Computed values

With r2SCAN, we obtain for Y2CuGe6 (Amm2) (ε_[010] = -2%, uniaxial) a theoretical electronic band gap of 0.00 eV.
Calculations on Zr3Se5Te (R3) with r2SCAN+D3(BJ) yield a theoretical electronic band gap of 0.45 eV.
With HSE06, we obtain for UPtIn (P-62m) (biaxially strained by +4.5% in the (10-10) plane) a theoretical electronic band gap of 0.00 eV.
With PBEsol+DMFT, we obtain for Zr4Rh4SbAs3 (P-43m) (-1.5% uniaxial strain along [001]) a theoretical electronic band gap of 1.06 eV.